α-cristobalite SiO2(101) with 4.9 single silanols per nm², etch step (*O)TiF3 + H2O(g) → *OH + TiF3(OH)(g) (H2O breaking the last Ti-O back bond; once the site has reacted with 2 HF; Ti in place of the reacting Si atom; the site also has a dative bond to *OH), 1.63 nm² cell by RPBE//r²SCAN+rVV10 (remark: r2SCAN+rVV10 missed its lab check on barriers; a higher saddle may lie on the way; the saddle covers only a later part of the step) -> intrinsic activation barrier (referenced to the adsorbed reactants) 1.19 eV, energy of the transition state with respect to the infinitely separated reactants 0.93 eV, overall activation energy (maximum energy rise from any state to any later state, desorption included) 1.19 eV
β-Si3N4(10-10) with 4.5 NH2 and 4.5 NH per nm², etch step (*N)3Si(NH2) + HF(g) + NH3(g) → (*N)3SiF + NH3(g) + NH3(g) (HF replacing NH2, with NH3 as the proton's relay), 1.32 nm² cell by HSE06-D3(BJ)//r²SCAN+rVV10 (remark: r2SCAN+rVV10 missed its lab check on barriers) -> intrinsic activation barrier (referenced to the adsorbed reactants) 0.90 eV